Compound	Space group	Case	Method	Remark	Result
hafnium dioxide	#29	Zr$_\text{Hf}$-Sc$_\text{Hf}$ pair, q = 0, S = 1/2, approximately C1 symmetry	r2SCAN on HSE06 geometries	the electron may be partly the host's own	net unpaired spin on all hafnium atoms combined -0.03 electrons; net unpaired spin on all oxygen atoms combined 1.04 electrons; net unpaired spin on all scandium atoms combined -0.01 electrons; net unpaired spin on all zirconium atoms combined 0.00 electrons
amorphous SiO2 with 4.1 OH per nm²	-	band of the Hf-N stretch of N bonded to two C and Hf (mixed with the skeletal bend at N bonded to two C and Hf; N-C stretch of CH2 bonded to C and N; the lower in wavenumber of 2 such; 2 modes per cell) at the reacting site before the step O-H* + O-Hf(NEtMe)3* → (O)2Hf(NEtMe)2* + HNEtMe (earlier: Hf(NEtMe)4 binds at O-H and loses NEtMe as HNEtMe), 1.5 nm² cell	PBEsol	one small patch, and a learned potential made the glass	mean bond distance of the stretching bonds 2.044 angstrom